| Formula | Symmetry | System | Functional | Average DOS within approximately ±0.2 eV of the Fermi level [states/eV per atom] |
|---|---|---|---|---|
| cubic Ga₂Ti₃N(001) | P4₁32, #213 | d_slab = 10.2 Å | SOGGA | 0.767 |
| Ti2VFe | P4/mmm | (110) surface, 4.1 Å film | HSE06 | 0.804 |